| formula | space group | system | method | result |
|---|---|---|---|---|
| SmAc3Be4O10 | P1 | (112) surface | DFT (r2SCAN) | surface energy γ 1.28 J/m2 |
| Fe3Ni3B2 | P21 | - | DFT (r2SCAN) | cell volume per atom 9.6 Å³ per atom |
| hexagonal Hf₂KCs₃O₆ | P6₃/mcm | - | Boltzmann equation in the hybrid HSE06 | relative coherence contribution to the lattice thermal conductivity at 300 K (BTE, HSE06) 13.00 %; anisotropy factor κ_lat(max)/κ_lat(min) at T = 300 K from the BTE with the HSE06 hybrid functional 2.05; lowest principal lattice thermal conductivity (LTC) at 300 K from an HSE06 phonon BTE calculation 1.61 W/(m·K); average phonon linewidth-to-frequency ratio at 300 K from the Boltzmann transport equation with HSE06 4.40 %; orientation-averaged phonon thermal conductivity at 300 K calculated with the HSE06 hybrid functional 2.73 W/(m·K) |
| cubic Fe₂V₃SiN | Fd3̄m | - | DFT (r2SCAN) | bulk modulus 219 GPa |
| orthorhombic TiGeO₄ | Pmmm | - | DFT (r2SCAN) | density 5.16 g/cm^3; signed distance to the hull of all other phases (positive above) 21 meV/atom; E_coh per atom 5.87 eV per atom |
| Tb2Al | I4/mcm | - | DFT (PBEsol) | density 7.43 g/cm^3; signed distance to the hull of all other phases (positive above) 102 meV/atom; density of states at the Fermi level 1.14 per eV per atom |
| trigonal Be₁₅ZnO₁₆ | P3m1 | - | DFT (r2SCAN) | density 3.32 g/cm^3; signed distance to the hull of all other phases (positive above) 41 meV/atom; E_coh per atom 6.10 eV per atom |
| monoclinic HfTb₃S₆ | P2₁/m | - | r2SCAN+rVV10 | ω_p,max 1.81 eV; maximum-to-median ratio of the three principal plasma frequencies 1.5 |